formula; symmetry; system; method; cell volume per atom [Å³ per atom]
Mg2Al2Te4Se; P-3m1; -; vdW-DF; 31.0
MnAl5; P-62m; +0.5% isotropic strain within the (0001) plane; DFT (LDA); 13.8
HgSiTe; Pmn21; -; DFT (LDA); 24.7
Ge5Si3; Cm; +2% isotropic strain within the (010) plane; DFT-r2SCAN; 22.4
La4Se3SCl4; Pm; +2.4% biaxial strain in the (001) plane; PET-OMat-S (machine-learned potential); 25.9
CoAuSn2; P-3m1; -; MACE-MPA-0 (machine-learned potential); 19.8
Lu5C; R-3m; -; DFT-PBEsol; 23.8
KZnHgGaSe4; I-4; -; MACE-MPA-0 (machine-learned potential); 29.8
TiTaMnIr; F-43m; -; MACE-MPA-0 (machine-learned potential); 14.7
InAl2GaAsSb3; Pm; -; TM; 28.4
BaCuGe3; I4mm; -; DFT-PBEsol; 20.5
Au2Mn; C2/m; -; HISS; 17.3